Calculated properties

compound & symmetry & system & theory & density of electronic states g(E) within roughly 0.4 eV on either side of the Fermi level [states/eV per atom] \\
\hline
hexagonal Cu$_{3}$Ge$_{2}$La & P6$_{3}$/mmc, no. 194 & - & DFT-r2SCAN & 0.383 \\
La2Pt4ZnGa3 & P-4m2 & neutral Pt-on-Ga antisite (5-fold site), 30-atom cell & DFT-HSE06 & 0.494 \\